Computed values

DFT-r2SCAN gives SiO<sub>2</sub> (space group P3<sub>1</sub>21, No. 152) (α-quartz structure, in tension along [10-10], other stresses relaxed) a distance between the Si-O neighbours that the load stretches most (at 25% tensile strain) of 1.690 Å, a distance between the Si-O neighbours that the load stretches most (at 27.5% tensile strain) of 1.705 Å, a distance between the Si-O neighbours that the load stretches most (at 30% tensile strain) of 1.720 Å, a distance between the Si-O neighbours that the load stretches most (at 32.5% tensile strain) of 1.740 Å, a distance between the Si-O neighbours that the load stretches most (at 35% tensile strain) of 1.758 Å and a distance between the Si-O neighbours that the load stretches most (at 37.5% tensile strain) of 1.778 Å.